{"compound": "wurtz-stannite CdAg2SiS4", "system": "oxygen-on-sulfur substitution (O_S) (site 1 of 3), 1 of 16 replaced", "method": "vdW-DF2", "remark": "doubtful: it includes the strain energy of another functional's geometry", "substitutional energy [eV]": -1.7}
{"compound": "orthorhombic Cu3NiCo3", "space_group": "#44", "method": "GGA-PBEsol", "net spin moment [μ_B/atom]": 0.8}
{"compound": "monoclinic Cs2Po5", "space_group": "#12", "system": "(001) slab, slab thickness = 15.9 Å", "method": "vdW-DF-C09", "electron affinity [eV]": 3.0}
{"compound": "triclinic IrBa8O2", "space_group": "#2", "system": "neutral vacancy on the barium sublattice (V_Ba) (9-fold site), 33-atom cell, chemical potentials of the pure elements", "method": "GGA-PBEsol", "ΔEf [eV]": 1.8}
{"compound": "BaYb2NiO5", "space_group": "Immm", "system": "(100) surface, 5.5 Å film", "method": "r²SCAN", "remark": "doubtful: the cell isn't fully relaxed", "maximum spin magnetic moment on a single atom [μB]": 1.610}
{"compound": "orthorhombic ordered Mg0.2Cd0.4Hg0.4S", "space_group": "#44", "method": "GGA-PBEsol", "V/N [Å3/atom]": 24}
{"compound": "monoclinic Zn5Au", "space_group": "#11", "system": "(010) slab, slab thickness = 16.0 Å", "method": "HSE", "theoretical bandgap energy [eV]": 0.0}
{"compound": "monoclinic MoW12Ta3", "space_group": "#12", "system": "bismuth-on-tungsten substitution (Bi_W) (site 5 of 6), 1 of 36 replaced", "method": "r²SCAN", "cell length a [angstrom]": 7.828, "unit-cell parameter b [angstrom]": 4.521, "c-axis length [angstrom]": 15.01, "⟨d⟩ from the doped site to its 8 NNs [angstrom]": 2.857, "relative change in volume per atom [%]": 0.971}
{"compound": "cubic CuPt7", "space_group": "#225", "system": "cobalt-on-copper substitution (Co_Cu), 1 of 4 replaced", "method": "r²SCAN", "density of electronic states g(E) within roughly 0.4 eV on either side of the Fermi level [states/eV per atom]": 1.062, "spin polarization around the Fermi energy [%]": -3.66, "total spin magnetic moment of the cell [μB]": 4.291, "maximum spin magnetic moment on a single atom [μB]": 2.320}
{"compound": "monoclinic PbLiBr3", "space_group": "#11", "method": "HSE", "cell length a [angstrom]": 7.292, "unit-cell parameter b [angstrom]": 4.468, "c-axis length [angstrom]": 10.41}
{"compound": "PtSeTe", "space_group": "C2/m", "system": "Ga substituting for Pt (next to 6 Se), 1 in 12", "method": "r²SCAN+D3(BJ)-ATM", "density of electronic states g(E) within roughly 0.4 eV on either side of the Fermi level [states/eV per atom]": 0.251}
{"compound": "orthorhombic TaRb3Se2Po2", "space_group": "#42", "system": "(110) slab, slab thickness = 12.7 Å", "method": "DFT-LDA", "electron affinity [eV]": 3.4}
{"compound": "tetragonal CdBa2", "space_group": "#139", "system": "aluminum-on-cadmium substitution (Al_Cd), 1 of 9 replaced", "method": "HSE", "density of electronic states g(E) within roughly 0.4 eV on either side of the Fermi level [states/eV per atom]": 0.845}
{"compound": "hexagonal AlGa2Sb3", "space_group": "#186", "system": "(10-10) slab, slab thickness = 7.5 Å", "method": "HISS+SOC", "electron affinity [eV]": 3.9}
{"compound": "MnAl2Si", "space_group": "P63/mmc", "system": "Sn substituting for Al, 1 in 16", "method": "mBEEF", "density of electronic states g(E) within roughly 0.4 eV on either side of the Fermi level [states/eV per atom]": 0.409}
{"compound": "hexagonal vanadium(II) sulfide (VS)", "space_group": "#187", "system": "neutral vacancy on the vanadium sublattice (v_V), 36 atoms/cell", "method": "rVV10", "density of electronic states g(E) within roughly 0.4 eV on either side of the Fermi level [states/eV per atom]": 0.700}
{"compound": "scheelite-type LuVO4", "space_group": "I41/a", "system": "(101) surface, 9.0 Å film", "method": "AM05", "remark": "doubtful: it includes the strain energy of another functional's geometry", "γ_surf [J/m²]": 1.0}
{"compound": "monoclinic Ni4Pd3Co2", "space_group": "#12", "method": "PET-OMat-S (machine-learned potential)", "remark": "without LO-TO splitting", "top zone-centre optical mode [cm^-1]": 248}
{"compound": "tetragonal SnV2", "space_group": "#139", "method": "GGA-PBEsol", "V/N [Å3/atom]": 15}
{"compound": "monoclinic ordered Mg0.5Cd0.25Zn0.25O", "space_group": "#8", "method": "MACE-MPA-0 (machine-learned potential)", "G_VRH [GPa]": 32.84, "polycrystalline Young's modulus (Hill) [GPa]": 89.01, "isotropic Poisson ratio (VRH)": 0.355, "polycrystalline longitudinal sound velocity [km s⁻¹]": 5.685, "vt (polycrystal) [km s⁻¹]": 2.695, "θD from elastic constants [K]": 380.7}
{"compound": "tetragonal Al3Pt4Y2Ge", "space_group": "#115", "system": "neutral native germanium interstitial (Ge_i), 30 atoms/cell", "method": "GGA-PBEsol", "density of electronic states g(E) within roughly 0.4 eV on either side of the Fermi level [states/eV per atom]": 0.465}
{"compound": "rhombohedral Ga6YLa2", "space_group": "#166", "method": "SevenNet-0 (machine-learned potential)", "vt (polycrystal) [km s⁻¹]": 1.720, "θD from elastic constants [K]": 202.7}
{"compound": "tetragonal Ir4CaSi2", "space_group": "#136", "system": "(001) slab, slab thickness = 7.6 Å", "method": "GGA-PBEsol", "density of electronic states g(E) within roughly 0.2 eV on either side of the Fermi level [states/eV per atom]": 0.829}
{"compound": "K2Au2ZrTe4", "space_group": "C222", "method": "SevenNet-l3i5 (machine-learned potential)", "V/N [Å3/atom]": 35}